First-principles data

| Formula | Symmetry | Method | Result |
|---|---|---|---|
| SrAuGa | P-6m2 | r²SCAN | nearest neighbours (Au–Ga) 2.63 Å; nearest neighbours (Sr–Au) 3.36 Å |
| PbCdI2Br2 | C2/m | r2SCAN+rVV10 | nearest neighbours (Cd–Br) 2.83 Å; nearest neighbours (Cd–I) 2.99 Å; nearest neighbours (Pb–Br) 3.03 Å |
| Nb₃C | Pmmn | r²SCAN | nearest neighbours (Nb–C) 2.12 Å |
| CaIr₃Sn₂ | P6/mmm | r²SCAN | nearest neighbours (Ir–Sn) 2.65 Å; nearest neighbours (Ca–Sn) 3.33 Å |
| TlAg₂LaCl₆ | R3 | r2SCAN+rVV10 | nearest neighbours (Ag–Cl) 2.69 Å; nearest neighbours (La–Cl) 2.81 Å; nearest neighbours (Tl–Cl) 3.10 Å |
| Ti₈CrSb₂ | Immm | r²SCAN | nearest neighbours (Ti–Cr) 2.34 Å; nearest neighbours (Ti–Ti) 2.73 Å; nearest neighbours (Ti–Sb) 2.88 Å |
| Pb₂SmAl₃O₈ | Pn3̄m | r²SCAN | nearest neighbours (Al–O) 1.74 Å; nearest neighbours (Sm–O) 2.31 Å; nearest neighbours (Pb–O) 2.33 Å |
| V₃CoNi₂ | P4/mmm | r²SCAN | nearest neighbours (V–Co) 2.51 Å; nearest neighbours (Ni–Ni) 2.53 Å; nearest neighbours (V–V) 2.53 Å |